Simulation summary

[ωB97X-D3(BJ)] gaseous Co(CO)3(NO)⁻, doublet, anion of: tricarbonyl(nitrosyl)cobalt: highest integrated spin density on one carbonyl ligand (Hirshfeld partitioning) = 0.10, Hirshfeld spin population on the nitrosyl ligand = 1.23
[ωB97X-D3(BJ)] gaseous Pt(CO)2(NH3)⁺, doublet, cation of: amminedicarbonylplatinum: highest integrated spin density on one carbonyl ligand (Hirshfeld partitioning) = 0.12, Hirshfeld spin population on the NH3 ligand = 0.05
[ωB97X-D3(BJ)] gaseous Mo(CO)5(PMe3)⁻, doublet, anion of: pentacarbonyl(trimethylphosphine)molybdenum (remark: more diffuse functions might bind the anion more; the ion is at best metastable): highest integrated spin density on one carbonyl ligand (Hirshfeld partitioning) = 0.23, Hirshfeld-integrated spin density ρs on the PMe3 group = 0.14